Simulation summary

ordered Hf0.5Zr0.5O2 in P-1, Ba_Zr, ordered alloy, elemental reference states for all atomic chemical potentials
functional: rev-vdW-DF2 with HSE06 band edges
remark: not converged with the cell's size; not checked against measurements
defect formation energy with EF halfway between the VBM and CBM: 6.10 eV
energetically most favorable charge state, Fermi level halfway between VBM and CBM: -2 e

H/Pd(111) penetration TS, 10.1 H/nm² (6/cell), weakest-bound adatom, surface ↔ subsurface (≤ 2.15 Å deep), most stable site of each, rest on the surface
functional: rev-vdW-DF2
lower of the two H vibrational frequencies perpendicular to the path (host atoms fixed): 1425 cm-1
frozen-host vibration frequency of the hydrogen atom for the harder of its two modes transverse to the path: 1436 cm-1

bare AlN (10-10) substrate, surface N atom (bonded to 3 Al, and to C of the adsorbate; 0.1 Å above the adsorbate-free surface's top heavy atom) beside intact adsorbed CF2, adsorbed at an areal density of 1.08/nm²
functional: r²SCAN on r²SCAN+rVV10 geometries
remark: at best metastable, as a reacted form is lower
Bader charge on N in the ground state: -1.95 e
net Bader charge of the core-ionized nitrogen atom, core-hole charge included: -1.55 e

MoP(PF3) adsorbed on Mo/N-terminated β-Mo2N(001)
functional: r²SCAN+rVV10//rev-vdW-DF2
remark: the same calculation in rev-vdW-DF2 missed its lab check
formation energy w.r.t. Mo(s) + HF(g) + PH3(g) + H2(g): -4.21 eV